Computed values

- RhAl3 in P4/mmm, (110) surface, 10.1 Å film: DFT (LDA) (remark: doubtful: it includes the strain energy of another functional's geometry) surface energy 1.71 J/m2
- HfSr2SiO6 in Fm-3m, #225, (110) facet, 10.9 Å film: DFT-r2SCAN surface energy 2.59 J/m2
- γ''-Ni3Nb in I4/mmm, (100) surface, 5.5 Å film: DFT-PBE surface energy 2.56 J/m2
- ordered In0.2Ga0.8As in R3m, #160, (11-20) facet, 4.1 Å film: DFT (LDA) (remark: doubtful: it includes the strain energy of another functional's geometry) surface energy 0.60 J/m2
- Ni2TlSe2 in I4/mmm, (101) surface, 11.0 Å film: DFT-PBEsol surface energy 0.47 J/m2
- niobium phosphide (NbP) in P-6m2, #187, (11-20) facet, 6.7 Å film: DFT-PBE surface energy 2.30 J/m2
- Ni2CoSi6 in P-3m1, #164, (10-10) facet, 6.6 Å film: PET-OMat-S (machine-learned potential) surface energy 1.49 J/m2
- ReW3 in Immm, #71, (010) facet, 4.4 Å film: MACE-MPA-0 (machine-learned potential) surface energy 2.89 J/m2
- SnS in Pnma, (010) surface, 6.0 Å film: DFT-PBEsol surface energy 0.49 J/m2
- WVSi4 in Cmmm, #65, (010) facet, 15.6 Å film: DFT-r2SCAN surface energy 2.44 J/m2
- silica (SiO2) in Cc, #9, (010) facet, 4.4 Å film: BLYP+D3(BJ) (remark: doubtful: it includes the strain energy of another functional's geometry) surface energy 0.80 J/m2; vs observed: SiO2 (phase not stated): mean surface energy = 0.287 J/m² (surface free energy in vacuo)
- L10 AgAu, (101) facet, 7.2 Å film: PW91 (remark: doubtful: it includes the strain energy of another functional's geometry) surface energy 0.71 J/m2
- cerium monosulfide (CeS) in Fm-3m, #225, (110) facet, 22.1 Å film: DFT-PBE surface energy 1.22 J/m2
- aluminum tantalate (AlTaO4) in C2/m, #12, (100) facet, 11.6 Å film: SevenNet-0 (machine-learned potential) surface energy 1.33 J/m2
- ScLiS2 in P-6m2, #187, (11-20) facet, 4.3 Å film: CHGNet 0.3.0 (machine-learned potential) surface energy 0.32 J/m2
- CdZnTe2 in P3m1, (11-20) surface, 6.6 Å film: DFT-r2SCAN surface energy 0.25 J/m2
- ordered Ge0.5Si0.5O2 in P21, #4, (100) facet, 4.3 Å film: SevenNet-l3i5+D3(BJ) (machine-learned potential) surface energy 0.56 J/m2
- NiCuBaAs2 in I-4m2, #119, (100) facet, 4.2 Å film: PET-OMat-S (machine-learned potential) surface energy 0.54 J/m2
- monoclinic Cu2GeS3 in Cc, (010) surface, 11.1 Å film: DFT-r2SCAN (remark: doubtful: it includes the strain energy of another functional's geometry) surface energy 0.48 J/m2
- ordered PbS0.5Se0.5 in R-3m, #166, (11-20) facet, 10.6 Å film: CHGNet 0.3.0 (machine-learned potential) surface energy 0.17 J/m2
- indium antimonide-I, (110) facet, 13.7 Å film: DFT-PBE (remark: doubtful: it includes the strain energy of another functional's geometry) surface energy 0.34 J/m2
- Fe3Ni2 in Immm, (001) surface, 6.6 Å film: DFT (LDA) (remark: doubtful: it includes the strain energy of another functional's geometry) surface energy 2.85 J/m2
- Al2NiCo in P4/mmm, #123, (110) facet, 4.0 Å film: DFT-PBEsol surface energy 2.17 J/m2
- wurtzite aluminum nitride in P63mc, #186, (10-10) facet, 10.8 Å film: DFT (LDA) (remark: doubtful: it includes the strain energy of another functional's geometry) surface energy 2.41 J/m2
- Co4Cu in Immm, (001) surface, 6.1 Å film: DFT (LDA) surface energy 3.17 J/m2
- alpha-vanadium pentoxide, (010) facet, 5.8 Å film: DFT-PBEsol surface energy 0.71 J/m2
- NaBi in P4/mmm, (110) surface, 14.4 Å film: DFT-PBEsol surface energy 0.35 J/m2
- VTiO4 in I-4m2, #119, (100) facet, 7.5 Å film: PET-OMat-S (machine-learned potential) surface energy 0.47 J/m2
- AlScLuN3 in Imm2, #44, (010) facet, 4.5 Å film: DFT-PBE (remark: doubtful: it includes the strain energy of another functional's geometry) surface energy 0.84 J/m2
- NiPdSi in P-62m, #189, (10-10) facet, 5.3 Å film: PET-OMat-S (machine-learned potential) surface energy 1.68 J/m2
- InHg2 in I4/mmm, #139, (100) facet, 9.2 Å film: PBE+D3 surface energy 0.52 J/m2
- fluorite-type Al2Cu in Fm-3m, (110) surface, 6.1 Å film: SevenNet-l3i5 (machine-learned potential) surface energy 1.24 J/m2